Simulation summary

compound	symmetry	case	functional	remark	result
calcium nickel phosphide (CaNi2P2)	I4/mmm	(100) facet, 7.7 Å film	r²SCAN	-	DOS within ~0.2 eV of E_F 0.471 states/eV per atom
tantalum niobium carbide (TaNbC)	P3m1	(11-20) facet, 4.7 Å film	GGA-PBE	-	DOS within ~0.2 eV of E_F 0.825 states/eV per atom
NbV intermetallic	Cmmm	(100) facet, 6.4 Å film	GGA-PBE	-	DOS within ~0.2 eV of E_F 1.522 states/eV per atom
vacancy-ordered double perovskite cesium hexachlorotungstate(IV)	Fm-3m	(110) facet, 10.7 Å film	r²SCAN	-	DOS within ~0.2 eV of E_F 1.574 states/eV per atom
zirconium titanium nitride (ZrTiN2)	P-6m2	(11-20) facet, 9.2 Å film	r²SCAN	-	DOS within ~0.2 eV of E_F 0.449 states/eV per atom
RuIr intermetallic	R-3m	(11-20) facet, 5.4 Å film	rev-vdW-DF2	-	DOS within ~0.2 eV of E_F 1.198 states/eV per atom
AsPTa2	Imm2	(010) facet, 6.7 Å film	DFT-LDA	doubtful	DOS within ~0.2 eV of E_F 0.464 states/eV per atom
CaMg	Cmmm	(100) surface, 3.9 Å film	GGA-PBE	-	DOS within ~0.2 eV of E_F 0.975 states/eV per atom
bismuth ruthenium oxide (BiRuO3)	R3c	(11-20) facet, 11.6 Å film	GGA-PBE	-	DOS within ~0.2 eV of E_F 0.654 states/eV per atom
gupeiite (triiron silicide)	-	(110) facet, 9.9 Å film	DFT-LDA	-	DOS within ~0.2 eV of E_F 1.006 states/eV per atom; DOS spin polarization near E_F -18.08 %; largest atomic spin magnetic moment 2.497 Bohr magnetons
BrFeMnP	Pmm2	two-dimensional (2D) nanosheet, 2 layers	DFT-LDA	-	DOS within ~0.2 eV of E_F 0.740 states/eV per atom; DOS spin polarization near E_F 32.64 %; largest atomic spin magnetic moment 2.621 Bohr magnetons
lanthanum palladium antimonide (LaPd2Sb2)	P4/nmm	(100) facet, 7.0 Å film	r²SCAN	doubtful: the average over energy may be far from the value at the Fermi level itself, and can even change the other way	DOS within ~0.2 eV of E_F 0.515 states/eV per atom